DFT results

crystal & symmetry & system & functional & remark & mean Fermi velocity [10⁵ m/s] \\
\hline
iridium(IV) selenide & No. 166 & - & r2SCAN+D3(BJ) & - & 3.094 \\
Ag$_2$AuSn & No. 156 & on the lattice of Ag2CuSn & LAK & doubtful & 9.683 \\